* a-InGaZnO (In:Ga:Zn = 2:3:1), In atom (neighbours O at 2.07, 2.13, 2.13, 2.19 and 2.48 Å; nearest metal Ga at 3.09 Å; 4.04 Å from the defect) at an O vacancy holding two H (charge +1; as H2; the missing O was bonded to 1 In, 2 Ga and 1 Zn; nearest metals Ga at 2.1 Å, Ga at 2.3 Å, In at 2.4 Å, Zn at 2.8 Å and Ga at 3.4 Å): r2SCAN (remark: a learned potential made the glass; this form is never the stable one in HSE06) local s spin magnetization inside the PAW sphere 0.003 electrons, p spin population ρp inside the atom's PAW sphere 0.000 electrons, on-site d spin population (PAW sphere) 0.000 electrons
* perovskite (CaTiO3)_8 containing 5 substitutional Hf at Ti positions, one special quasirandom structure, stress-free: r2SCAN+rVV10 (remark: not checked against measurements) relative energy ΔE referenced to 0.375 perovskite CaTiO3 and 0.625 perovskite CaHfO3 62.0 meV per formula unit
* OsS3 → OsS2 + S (gas phase): CCSD(T)//ωB97X-D3(BJ) (remark: not checked against measurements; some of this molecule's thresholds have a large triples correction) ΔE_diss(0 K) 4.91 eV
* amorphous In-Ga-Zn oxide (In:Ga:Zn = 2:1:1), Zn atom (bonded to 4 O; 3.07 Å from the defect) at interstitial H (charge -1; as a hydroxyl; nearest metals Zn at 2.5 Å, Ga at 2.8 Å, In at 2.8 Å, In at 3.0 Å and In at 3.0 Å): r2SCAN (remark: not checked against measurements; a learned potential made the glass; it may ionize in a larger cell; metals trap two of the electrons, and in HSE06 such forms are almost never as stable as charge +1; without the cell's charged background, about 0.2 eV higher per unit of positive charge; with the core hole its sign may differ) ΔEB(Zn 1s, initial state) with respect to the pristine-film Zn average 0.13 eV, initial-state Zn 1s core-level binding energy shift relative to the same atom in the defect-free structure -0.06 eV
* Ni2Al3 in P-3m1, Mg on Al's site, the 2d Al site: PBEsol + defect scattering theory (remark: not checked against measurements) isotropic average of the dilute-limit defect resistivity per at.% 2.31 μΩ cm per at.%
* the transition state of the gas-phase reaction Ru(cyclo[CHCHCHCHN])(EtCp) + Si(OH)(NH2)3 → Ru(OSi(NH2)3)(EtCp) + cyclo[CHCHCHCHNH], singlet path; second reactant: a molecular model of a silanol on nitride; surface modeled: silicon nitride: ωB97X-D3(BJ) (remark: another of the model's groups binds in the highest saddle, which may lie too low) length of the breaking Ru–N bond 2.24 Å, Mayer bond order of the scissile ruthenium–nitrogen bond 0.32, length of the breaking H–O bond 1.20 Å, Mayer bond order of the scissile hydrogen–oxygen bond 0.52, Ru-O distance (forming bond) 2.27 Å, MBO of the forming Ru–O bond 0.33
* gas-phase dissociative electron attachment e⁻ + GaMe3(C2H4) → GaMe3⁻ + C2H4: r2SCAN-D4//ωB97X-D3(BJ) (remark: not checked against measurements) 0 K thermochemical limit for the reaction 0.29 eV
* gas-phase reaction Sc(tBu)3 → Sc(tBu)2 + tBu: a collision-limit estimate on CCSD(T)//PBE0-D3(BJ) (remark: not checked against measurements) log10 of the upper limit to the high-pressure-limit rate constant (s⁻¹) at 200 °C -9.0, log10 of the upper limit to the high-pressure-limit rate constant (s⁻¹) at 300 °C -3.9, log10 of the upper limit to the high-pressure-limit rate constant (s⁻¹) at 400 °C -0.3
* gaseous SiMe3(NMe2), name: (dimethylamino)trimethylsilane (DMATMS): binary-encounter-Bethe (BEB) theory on Hartree-Fock orbitals with an ωB97M-V threshold (remark: not checked against measurements) maximum total ionisation cross section by electron impact 19.7 Å², incident electron energy at maximum ionization cross section 74 eV
* gaseous AsS2, name: arsenic disulfide: ωB97M-V without VV10//ωB97X-D3(BJ) (remark: not checked against measurements) mean static electronic polarizability volume α′ 12.0 Å^3
* sulfur at a coherent Σ3 (111)[1-10] twin boundary in face-centered cubic iridium, on Ir sites, solute coverage 5.21 atoms/nm²: r2SCAN smallest distance between an sulfur atom and any iridium atom 2.33 Å, Bader partial charge on the S solute -0.20 e, grain boundary expansion relative to the clean boundary, measured along the boundary normal 0.07 Å
* a-InGaZnO (In:Ga:Zn = 3:2:1), O atom (bonded to 1 In, 2 Ga and 1 Zn; 3.18 Å from the defect) at an O vacancy (charge 0; the missing O was bonded to 2 In and 2 Ga; nearest metals In at 1.9 Å, Ga at 2.2 Å, In at 2.3 Å, Ga at 2.4 Å and In at 2.9 Å): r2SCAN (remark: such values missed their lab check; a learned potential made the glass) ¹⁷O quadrupole coupling constant (C_Q) 3.15 MHz, quadrupolar asymmetry 0.33